First-principles data

PBEsol predicts that the band of the Si-O stretch of OH bonded to Si (mixed with the motion of the slab's own bonds; the lower in wavenumber of 2 such; one mode per cell) at the reacting site before the step O-H* + O-MoOCl3* → (O)2MoOCl2* + HCl (earlier: MoOCl4 binds at O-H and loses Cl as HCl) on amorphous SiO2 with a surface OH density of 4.1 nm⁻² (1.5 nm² per periodic cell) (remark: not checked against measurements; one small patch, and a learned potential made the glass; rough, from few k-points) has a sum of the two in-plane components of the infrared intensity per cell of 310 km/mol.